DD-r²SCAN predicts that the point defect Os_Hf in m-HfO₂ (total magnetic moment 1 μB for q = +3 and 2 μB for q = +2) (remark: the host also self-traps holes; such barriers missed their lab check, and real ones can be far lower) has a classical activation energy for hole capture at charge +2, from the CC diagram of 0.01 eV and a Marcus hole-capture barrier, q = +2 of 0.01 eV. transition-state theory on optB88-vdW//r²SCAN+rVV10 predicts that RuO4 adsorbed on a full inhibitor layer of 1,3-dimethylimidazol-2-ylidene (bound by IMe + H* → C5H9N2*; 0.7 per nm²) on SiOCH, modeled as methylated amorphous SiO₂ with 2.8 Si-CH₃ and 1.4 OH per nm² (A = 1.45 nm² per cell) (remark: not checked against measurements; one patch of a glass that a learned potential made; the slab may have a lower form; with estimated vibrations) has an Arrhenius desorption activation energy of the intact molecule at 250 °C of 0.41 eV, a log10 of the molecular desorption rate constant in s⁻¹ at 150 °C of 10.5, a log10 of the molecular desorption rate constant in s⁻¹ at 250 °C of 11.4 and a log10 of the molecular desorption rate constant in s⁻¹ at 350 °C of 12.0. optB88-vdW//rev-vdW-DF2 gives CHC adsorbed on the Rh(111) surface precovered with 6.0 × 10^14 CH₃C/cm² (in-plane cell area 1.01 nm²) (remark: the same calculation in rev-vdW-DF2 missed its lab check on clean surfaces) an energy of formation from CH₄(g) and H₂(g) of 2.97 eV and an E_ads − E_ads(clean surface), positive if weaker of 0.40 eV. HSE gives an adjacent V_Mo–H_ad pair in a free-standing 2H-MoTe₂ monolayer a most positive stable charge state of 1 e and a lowest thermodynamically stable charge state of -1 e. r²SCAN+rVV10 predicts that the reaction Si-H + H2 → Si-H + H2 of one molecule with one Si-H bond in amorphous silicon nitride with 20 at.% incorporated H (SiN:H, simulated as Si₄₄N₆₂H₂₆) (single site chosen for low TS energy, bond length: 1.49 Å, attacked Si coordination: 1 H + 3 N, leaving H coordination: 1 Si) (remark: the glass is a bond-switching model; an exchange, so it measures only a rearrangement of the glass) has a ΔZPE of reaction (free gas + empty glass → reacted glass + gas-phase by-product) of 0.00 eV. PBE0-D3(BJ) predicts that the gas-phase reaction GaMe2(OEt) → GaMe2 + OEt (remark: not checked against measurements) has a bond strength as the dissociation enthalpy at T = 298 K of 376.2 kJ mol⁻¹ and an entropy change of the reaction at 298 K and 1 bar of 180 J/(mol K). transition-state theory on r²SCAN+rVV10 gives the reaction Si-O + H2O → Si-OH + H-O of one molecule with one Si-O bond in amorphous Hf₂Si₂O₅N₂ network (at a 1.7 Å bond chosen as representative, where the Si under attack is bound to 3 O and 1 N and the departing O to 2 Si and 1 Hf, that O having back bonds at 121° and 127° to the bond) (remark: not checked against measurements; a learned potential made the glass; other bonds change too; the search is unsure in glasses with a metal; no tunnelling or back reaction) a base-10 logarithm of the per-bond reaction rate in s⁻¹ under equilibrium with the gas phase (p = 1 bar, T = 400 °C) of -11.2 and a base-10 logarithm of the per-bond reaction rate in s⁻¹ under equilibrium with the gas phase (p = 1 bar, T = 900 °C) of -4.4. ωB97M-V//r²SCAN+rVV10 predicts that the reaction CHO2* + H* → H2 + CO2* at a full inhibitor layer of HCOOH (bound by HCOOH + NH2* → CHO2* + NH3; 4.3 per nm²) on amorphous Si3N4 with 4.3 NH2 and 4.3 NH per nm² (1.16 nm² cell) (remark: r2SCAN+rVV10 missed its lab check on layers' densities and losses; its edge-sharing tetrahedra may be unusually reactive; one patch of a glass that a learned potential made; the slab has a lower form) has an activation energy barrier of 3.90 eV and an energy of reaction to the separated products of 2.10 eV.